DFT results

crystal & space group & case & theory & result \\
\hline
Sn₂GePb₅ & Cmm2 & +2% (001) biaxial strain & HSE06 & theoretical Eg 0.00 eV \\
MoRu2Ni & P-6m2 & at 3 GPa & SevenNet-l3i5 (machine-learned potential) & volume 13.6 Å³ per atom \\
HfZr₂C₃ (hafnium zirconium carbide) & P3m1 & -0.8% (0001) biaxial strain & HSE06 & wavenumber of the lowest-lying optical phonon at the Brillouin zone centre (negative if imaginary) 72.02 1/cm \\
Ca₄P₂O & I4/mmm & - & PBEsol & Hill-averaged shear modulus GH 46.68 GPa; Hill Young's modulus EH 113.5 GPa; elastic tensor component C11 148.8 GPa; elastic tensor component C12 21.49 GPa; elastic tensor component C13 31.86 GPa \\